DFT results

[a mean-field microkinetic model on r2SCAN+rVV10//rev-vdW-DF2 (worse than guessing on published processes)] thermal ALD of Mo on Mo(110) from Mo(C6H6)2, then (CH3)3CNH2, doses: 10 Pa for 2 s then 100 Pa for 10 s, with 5 s purges (remark: this model missed its lab check; the model has no sink for the precursor's carbon, so any that stays limits growth; no growth of Mo, with solid C favoured; that may be false, as this functional puts deposition too far uphill): net Mo atom uptake per ALD cycle at 200 °C = 0.00 atoms/nm², net Mo atom uptake per ALD cycle at 300 °C = 0.00 atoms/nm²